DFT results

At the DFT-r2SCAN level, Dy$_{3}$Co$_{2}$Ge$_{4}$ (C2/m) shows a product of resistivity and electron mean free path along the least favourable axis of 47.2 ×10⁻¹⁶ Ω m².
According to r²SCAN+U+rVV10, K$_{2}$NaVBr$_{6}$ (Fm$\bar{3}$m) has an atomic volume of 30 Å^3/atom.
According to r²SCAN+rVV10, La3CSb (Pm-3m) has an atomic volume of 28 Å^3/atom.
According to DFT-r2SCAN, YCo$_{2}$RhB$_{2}$ (Cmmm) has a largest local spin moment inside an integration sphere of 0.72 μB and an altermagnetic stabilisation energy, min E$_{other}$ − min E$_{AM}$ of -12 meV per magnetic atom.
At the DFT-r2SCAN level, K$_{2}$NaAg$_{3}$(CN)$_{6}$ (P$\bar{3}$1m) shows an EFG V$_{zz}$ (K) of 0.26 ×10²¹ V/m², a K-site field-gradient asymmetry parameter of 0.00, a K NQCC (absolute value) of 0.385 MHz, a highest nuclear quadrupole resonance frequency of potassium of 0.193 MHz, an EFG V$_{zz}$ (Na) of 0.00 ×10²¹ V/m² and an EFG V$_{zz}$ (Ag) of -33.6 ×10²¹ V/m².
At the DFT-r2SCAN level, La$_{2}$Au$_{2}$SnGe (P3m1) shows a tin 5s occupation number per atom of 1.4, a DOS-weighted average of E − E$_{F}$ over occupied Sn 5s states of -7.91 eV, a tin 5p occupation number per atom of 3.1, a DOS-weighted average of E − E$_{F}$ over occupied Sn 5p states of -2.60 eV, a germanium 4s occupation number per atom of 1.5 and a DOS-weighted average of E − E$_{F}$ over occupied Ge 4s states of -8.82 eV.
According to DFT-HSE06, YbHfP$_{2}$ (R$\bar{3}$m) has a theoretical fundamental gap including spin–orbit effects of 0.00 eV.
According to DFT-r2SCAN, Rh$_{2}$ZrIn (Fm$\bar{3}$m) has an electronic density of states at the Fermi level N(E$_{F}$) of 0.72 per eV per atom.
According to r²SCAN+rVV10, Cs$_{2}$S (P6$_{3}$/mmc) has a hole effective mass m$_{h}$* in the (001) plane of 0.93 m0 and an effective mass of holes in the c direction of 4.2 m0.
At the DFT-HSE06 level, C$_{15}$H$_{10}$Cl$_{2}$O (P$\bar{1}$) shows a theoretical energy band gap of 3.0 eV.
According to r²SCAN+U shifted to the HSE06 gap, LiZn$_{2}$Mn$_{3}$O$_{8}$ (C2/m) has a refractive index extrapolated to infinite wavelength of 2.27, a high-frequency dielectric constant ε$_{∞}$ of 5.16, a n at 589 nm of 2.40, a birefringence Δn at long wavelengths of 0.151, a 589 nm birefringence of 0.176 and a direct absorption edge (α = 1 μm⁻¹) of 2.43 eV.
At the DFT-r2SCAN level, La$_{3}$NiAl (P4$_{2}$/mnm) shows an average QTAIM atomic volume of La of 28.7 Å³, an average QTAIM atomic volume of Ni of 20.0 Å³ and an average QTAIM atomic volume of Al of 29.8 Å³.
According to DFT-r2SCAN, Hf$_{5}$Zn$_{4}$Al (P4/mmm) has an unscreened plasma frequency of 2.78 eV, an rms band velocity at the Fermi level of 3.82 ×10⁵ m/s, a ρλ of 25.8 ×10⁻¹⁶ Ω m², a lowest free-carrier plasma energy of 1.75 eV, a largest intraband plasma frequency of 3.18 eV and a ρλ product along the best axis of 20.5 ×10⁻¹⁶ Ω m².
According to DFT-r2SCAN, PdCuZn$_{2}$ (Pmmn) has a lightness (L*) of 86, a CIELAB a* of 3, a CIELAB yellow-blue coordinate b* of 17 and a C* (CIELAB color) of 17.
According to r²SCAN with spin–orbit coupling, LiAg$_{2}$(BF$_{4}$)F$_{2}$ (P1) has a valence-band spin-splitting energy of 16 meV, an α (VB spin splitting) of 0.13 eV Å and a conduction-electron spin splitting of 0.00 meV.
At the DFT-r2SCAN level, PtSi$_{2}$ (Pnnm) shows an unscreened plasma frequency of 4.01 eV, an rms band velocity at the Fermi level of 5.44 ×10⁵ m/s, a ρλ of 18.3 ×10⁻¹⁶ Ω m², a lowest free-carrier plasma energy of 3.39 eV, a largest intraband plasma frequency of 4.98 eV and a ρλ product along the best axis of 12.7 ×10⁻¹⁶ Ω m².